Calculations on the In<sub>Al</sub> defect (site 1 of 3) in orthorhombic Hf-Co-Al compound Hf<sub>2</sub>CoAl<sub>8</sub> in Cmmm (1 out of 24) with SOGGA (remark: doubtful: it includes the strain energy of another functional's geometry) yield a ΔE<sub>sub</sub> of 0.6 eV. With vdW-DF3-opt2, we obtain for a (010)-oriented surface of monoclinic ordered GeSe<sub>0.5</sub>Te<sub>0.5</sub> in Cm (thickness t = 10.1 Å) an ionisation energy of 5.1 eV. Calculations on a (100)-oriented surface of tetragonal Hf-Nb-Sn compound HfNbSn in I4/mmm (thickness t = 4.0 Å) with rMS-RPBEl yield a density of electronic states g(E) within roughly 0.2 eV on either side of the Fermi level of 1.259 states/eV per atom. With MS2, we obtain for the (11-20) surface of MgLa2HfO6 in R-3 (11.4 Å film) an ionisation energy of 5.9 eV. Calculations on a (0001) surface slab of Au<sub>3</sub>Sb<sub>2</sub> (gold antimonide) (≈8 Å thick, Au → Pt substitution at the outermost Au sites) with DFT-r2SCAN yield a density of electronic states g(E) within roughly 0.2 eV on either side of the Fermi level of 0.521 states/eV per atom. Calculations on an isolated sheet of stibnite Sb<sub>2</sub>S<sub>3</sub> (1 monolayer) with HSE06@PBE yield a computed minimum direct band gap of 2.151 eV. Experiment gives bulk Sb2S3 (Pnma) a smallest direct gap of 1.72 eV (single crystal, direct, optical absorption). With r2SCAN+SOC, we obtain for the V<sub>C</sub>[0] defect in hexagonal HfWRuC (hafnium tungsten ruthenium carbide) in P-6m2 (simulation box of 32 atoms) a density of electronic states g(E) within roughly 0.4 eV on either side of the Fermi level of 0.559 states/eV per atom. With DFT-r2SCAN, we obtain for the (110) surface of YPdNiIn in F-43m (7.0 Å film) a density of electronic states g(E) within roughly 0.2 eV on either side of the Fermi level of 0.637 states/eV per atom.